DFT results

| compound | symmetry | case | method | work function Φ [eV] |
|---|---|---|---|---|
| intermetallic BaPt3Zn2 (221) | Cmmm, no. 65 | - | r2SCAN+rVV10 | 3.58 |
| Nb4WSi3 (niobium tungsten silicide) | I4/mcm, no. 140 | (111) facet | r2SCAN meta-GGA | 4.26 |
| intermetallic Dy2Ir3Al (01-15) | R-3m, no. 166 | - | r2SCAN meta-GGA | 3.73 |
| FeSbTe (001) | P2_1/c, no. 14 | - | r2SCAN meta-GGA | 4.67 |
| intermetallic Pd5Ag2Au5 (112) | P-4m2, no. 115 | - | r2SCAN meta-GGA | 5.02 |
| ScV4C4H (310) | I4/m, no. 87 | - | r2SCAN meta-GGA | 3.71 |
| intermetallic TaNbRe2 (110) | Fm-3m, no. 225 | - | r2SCAN meta-GGA | 4.72 |
| Ni2AlTe | P4/nmm | (001) surface | r2SCAN+rVV10 | 4.70 |
| WMoC2 (tungsten molybdenum carbide) | P-6m2, no. 187 | (11-20) facet | r2SCAN meta-GGA | 4.48 |
| HfZrN2 (hafnium zirconium nitride) | P6_3/mmc, no. 194 | (10-11) facet | r2SCAN meta-GGA | 3.14 |
| Mg2RhSi2 (magnesium rhodium silicide) | C2/m, no. 12 | (31-1) facet | r2SCAN meta-GGA | 4.12 |
| SnSb2 (tin antimonide) | P4/mmm, no. 123 | (101) facet | r2SCAN+rVV10 | 4.28 |
| intermetallic Hf3Ag (221) | Pm-3m, no. 221 | - | r2SCAN meta-GGA | 3.75 |
| Ta3W2B (tantalum tungsten boride) | Cmcm, no. 63 | (101) facet | r2SCAN meta-GGA | 4.77 |
| Ti3ON | R-3 | (10-17) surface | r2SCAN meta-GGA | 3.40 |
| intermetallic Gd2Ir3Zn (02-21) | R-3m, no. 166 | - | r2SCAN meta-GGA | 3.83 |
| Li2Rh2H3 (lithium rhodium hydride) | Cmmm, no. 65 | (001) facet | r2SCAN meta-GGA | 3.17 |
| ZrGeSb (001) | P4/nmm, no. 129 | - | r2SCAN+rVV10 | 4.97 |
| Co7ZnB4 (cobalt zinc boride) | Cmmm, no. 65 | (011) facet | r2SCAN meta-GGA | 4.61 |
| intermetallic CaLaGa4 (11-24) | P6/mmm, no. 191 | - | r2SCAN+rVV10 | 3.60 |
| In2Te | P4/nmm | (111) surface | r2SCAN+rVV10 | 4.36 |
| ErWB4 | Pbam | (100) surface | r2SCAN meta-GGA | 4.44 |
| BiGaSe2 (bismuth gallium selenide) | R-3m, no. 166 | (01-12) facet | r2SCAN+rVV10 | 4.78 |
| TlBaCu4Se4 (thallium barium copper selenide) | Cmmm, no. 65 | (010) facet | r2SCAN meta-GGA | 2.62 |